Simulation summary

We ran PBE0-D3(BJ)/SMD//B3LYP-D4 on Si-H bond oxidation by CH3CO3H with HF in aqueous solution, Si(GeH<sub>3</sub>)<sub>3</sub>-H cluster model of SiGe (3 further explicit waters, etchant at 1 mol/L, its parts already together, one-step oxidation) (remark: this method missed its lab check) and found that its Gibbs energy change ΔG for forming the prereaction complex from the separated reactants at 25 °C is 14.1 kJ/mol, its Gibbs energy of activation Δ‡G from separate reactants (T = 25 °C, making Si–O and H–O, breaking Si–H and O–O, transferring 4 H) is 116.8 kJ/mol and its free energy of the product complex with respect to the isolated reactants at 25 °C is -384.0 kJ/mol.
We ran harmonic transition-state theory on r²SCAN+rVV10//rev-vdW-DF2 on the elementary step CH<sub>3</sub>OH* → CH<sub>2</sub>OH* + H* on O-covered Ru(10-15) with 8.9 preadsorbed O atoms per nm² (1.35 nm² cell) (remark: the same calculation in rev-vdW-DF2 missed its lab check on clean surfaces' barriers; the layer rearranges into a higher form than its reference, and a lower one may exist; the search may have missed a lower arrangement of the layer; any barrier to entering the layer is left out) and found that its log₁₀ of the reaction probability per gas-surface collision at 300 °C, without blocking by the layer is -3.5.
We ran r²SCAN + one-dimensional multiphonon theory with HSE06 coupling on a complex of a Hf-for-Si substitution and a C-for-Si substitution in β-trisilicon tetranitride (P6<sub>3</sub>/m, No. 176) (net spin 0 μB at charge 0 and 1 μB at charge -1) (remark: depends on where the coupling is taken; such values missed their lab check badly, and real capture can be far faster) and found that its direct nonradiative multiphonon electron capture cross section at T = 300 K, initial charge state 0 is 5.9e-21 cm².
We ran r²SCAN on a complex of H in an interstitial position and a B-for-Al substitution in aluminium nitride (net spin 1 μB at charge 0 and 0 μB at charge -1, in a metastable form at charge -1) (remark: one charge is never the lowest (negative U); this method missed its lab check) and found that its acceptor level (0/-1) above E<sub>v</sub> is 4.37 eV and its acceptor level (0/-1) below E<sub>c</sub> is 0.53 eV.
We ran HSE06 on r²SCAN geometries on a Zn atom (bonded to 4 O; 3.60 Å from the defect) at an O vacancy holding one H (charge -1; as H on metal; the missing O was bonded to 4 Zn; nearest metals Zn at 1.6 Å, Zn at 1.7 Å, Zn at 1.7 Å, Zn at 2.2 Å and Zn at 3.5 Å) in amorphous gallium-zinc oxide (1:5 Ga:Zn) (remark: such values missed their lab check; a learned potential made the glass; metals trap two of the electrons, and in HSE06 such forms are almost never as stable as charge +1) and found that its ⁶⁷Zn NQCC (C_Q) is -14.3 MHz.
When a Ti-for-Hf substitution in 1T-hafnium(IV) sulfide (P-3m1, No. 164) (with the pure elements as reservoirs) is calculated with rev-vdW-DF2 with HSE06 band edges (remark: not checked against measurements), the defect formation enthalpy with the Fermi energy at midgap is 0.87 eV and the lowest-formation-energy charge state at midgap is 0.00 e.
We ran r²SCAN+rVV10//rev-vdW-DF2 on Co(Me-amd)2 adsorbed on Co/Si-terminated CoSi(100) precovered with 2.6 N(CH3)2 per nm² (1.56 nm² cell, Me-amd: N,N'-dimethylacetamidinate) (remark: the same calculation in rev-vdW-DF2 missed its lab check on clean surfaces; the energy of spin polarization is rev-vdW-DF2's; the slab's lower magnetic state isn't used; may be bound too weakly, as this method favours another spin) and found that its surface binding energy of the adsorbate, E<sub>b</sub> (negative if bound) is -2.76 eV and its adsorption energy penalty vs. the clean surface (positive = weaker binding) is 2.22 eV.
We ran PBE0-D3(BJ)//ωB97X-D3(BJ) on the gas-phase dissociation Ru(NH2)(hfac)(CO)2 → Ru(NH2)(hfac)(CO) + CO (hfac: hexafluoroacetylacetonato) (remark: not checked against measurements; a ground state's spin is unsure) and found that its D_0 is 1.58 eV.
When rocksalt AlN co-doped with 4.17% Si on the cation sublattice and 4.17% C on the anion sublattice (stress-free, one quasi-random Al46Si2C2N46 cell) is calculated with HSE06 on r²SCAN+rVV10 geometries (remark: not checked against measurements), the valence band offset relative to the wurtzite phase (anion-aligned) is 0.54 eV and the ΔCBM vs. wurtzite, anion alignment is 0.51 eV.
We ran HSE06 on H interstitial in the interfacial region of Al<sub>2</sub>O<sub>3</sub> on As-terminated (001) GaAs (4.4 Å into the amorphous Al2O3 from interface 1, the upper As-terminated (001) face of GaAs against Al2O3, bonded to 1 O at charge +1, bonded to 1 Al at charge -1) (remark: one site in one model; shallow levels aren't counted; its depth differs with its charge) and found that its most stable defect charge state with the Fermi energy at the valence-band maximum of GaAs is 1 e and its q (E<sub>F</sub> at GaAs CBM) is -1 e.
When Fe on Ti's site in TiSi2 (Cmcm) is calculated with RPBE on r²SCAN geometries (remark: not checked against measurements), the Fe impurity formation energy, referenced to bulk Fe and bulk Ti is 2.34 eV.
When the etch reaction ZrF4(s) + N2H4(g) → ZrF4(N2H4)(g) of crystalline ZrF<sub>4</sub> (C2/c) is calculated with ωB97M-V//r²SCAN+rVV10 (remark: only r2SCAN+rVV10 has a lab check's verdict), the ΔE<sub>overall</sub> per atom removed is 1.54 eV.